Computed values

SiO2-covered 4H-SiC(1-100), O atom (bonded to 2 Si at 1.63 to 1.65 Å with an angle of 124°; 3.1 Å from the defect's centre; 0.3 Å into the amorphous SiO2 from the interface) at interstitial H (charge -1; 1.2 Å into the amorphous SiO2 from the interface) in a stack
functional: HSE06 ΔSCF
remark: atoms' shifts narrowly missed their lab check; one small model of the interface; its carriers may lie in a trap of the stack's own; atoms move off their sites; the H stays a proton, with its electrons on the stack's own atoms
O 1s core-level shift relative to the same atom in the defect-free structure: -0.35 eV

a-SiO2 functionalized with OH at 4.1 groups/nm², O atom (in C2H7O3Si; bonded to H and Si; donating an H bond to O) of the adsorbed product of the step O-Si(OMe)3* + H2O → O-Si(OH)(OMe)2* + MeOH (earlier: Si(OMe)4 binds at O-H and loses OMe as MeOH), coverage 0.69 per nm²
functional: PBEsol ΔSCF on r2SCAN+rVV10 geometries
remark: its lab check passed, but had no case like this; one small patch, and a learned potential made the glass; the surface is metastable, as it has a lower form; the product may have lower forms
O 1s core-level binding energy (CLBE, from the surface's pre-adsorption vacuum level, aligned to one measured peak): 537.96 eV
O 1s core-level shift with respect to the substrate line: -0.21 eV

a-Si3N4 surface model with 4.3 NH2 sites and 4.3 NH sites per nm², etch step (*N)2(*NH)SiF + HCl(g) → (*N)2SiClF···*NH2 (HCl adding across the Si-N back bond (to *NH)), at the Si that starts bonded to F at 1.61, N at 1.70, N at 1.78 and N at 1.82 Å, 1.16 nm² cell
functional: rev-vdW-DF2//r2SCAN+rVV10
remark: not checked against measurements; its edge-sharing tetrahedra may be unusually reactive; one patch of a glass that a learned potential made; one site of one small amorphous model; other bonds change too; the surface is metastable, as it has a lower form
energy of reaction (infinitely separated reactants to product): -2.20 eV

LaF3(0001), ligand transfer F* + BCl3 → Cl* + BFCl2, which hands Cl to a top La atom (originally bonded to 9 F; already with 1 Cl in place of as many F), 1.33 nm² cell
functional: r2SCAN+rVV10
remark: not checked against measurements
pre-reaction adsorption energy, negative for a bound state: -1.27 eV

H/Ge(110) (H-capped everywhere but the reacting site), band of the Ge-H stretch of GeH bonded to three Ge (one mode per cell) beside the reacting site before the step AsH3(g) → AsH2* + H* (at two bonded surface atoms (bare Ge and bare Ge)), 1.4 nm² cell
functional: rev-vdW-DF2
remark: not checked against measurements
integrated IR absorption intensity per cell, polarised along the surface normal: 15 km/mol

cubic boron monoarsenide (space group F-43m), As vacancy (V_As), net spin 0 μB at charge +1 and 1 μB at charge 0
functional: r²SCAN
remark: the same atoms are lower as another defect; such values missed their lab check
full width at half maximum of the emission band at 0 K for electron capture at charge +1: 0.09 eV
emission FWHM at 0 K for hole capture in charge state 0: 0.10 eV

reaction MoCp2Cl2(g) + SiH4(g) → Mo(s) + 2 CpH(g) + SiCl2(g) + H2(g)
functional: ωB97M(2) with measured sublimation enthalpies
remark: the same calculation in ωB97M-V missed its lab check
reaction enthalpy ΔH at T = 298 K: 1.18 eV

gaseous RhF, name: rhodium monofluoride
functional: binary-encounter-Bethe (BEB) theory on Hartree-Fock orbitals with an ωB97M-V threshold
remark: not checked against measurements
Maxwellian electron-impact ionization rate coefficient at Te = 2 eV: 2.3e-16 m³/s
Maxwellian electron-impact ionization rate coefficient at Te = 3 eV: 1.7e-15 m³/s
Maxwellian electron-impact ionization rate coefficient at Te = 5 eV: 1e-14 m³/s
Maxwellian electron-impact ionization rate coefficient at Te = 10 eV: 4.9e-14 m³/s

cubic platinum dialuminide (space group Fm-3m), free-standing 0.46 nm diameter [110] nanowire, 4 atoms per repeat, as Al3Pt
functional: PBEsol on rescaled r2SCAN geometries
remark: this method missed its lab check on elements' work functions
work function: 4.17 eV

amorphous Ir24Ta36N40, melt-quenched
functional: r2SCAN on PBEsol geometries
remark: its elements have begun to separate, so it may depend on the cell's size; a learned potential made the glass
electronic DOS N(εF) per atom: 0.33 states/(eV atom)

dissociation of adsorbed IrH(PF3)4 into adsorbed Ir(PF3)4 and H on NH-precovered Ir(111) (5.6 NH per nm²), 1.61 nm² cell
functional: RPBE//rev-vdW-DF2
remark: the layer has a lower arrangement that the search missed; the search may have missed a lower arrangement of the layer
transition-state energy relative to the gas-phase reactant: 1.16 eV

F-terminated m-ZrO2(-111) (18.0 F nm⁻²), ligand transfer F* + SOCl2 → Cl* + SOFCl, which hands Cl to a top Zr atom (originally bonded to 5 F and 3 O), 1.33 nm² cell
functional: r2SCAN+rVV10
remark: not checked against measurements; the starting site has a lower form; the surface is metastable, as it has a lower form
pre-reaction adsorption energy, negative for a bound state: -0.71 eV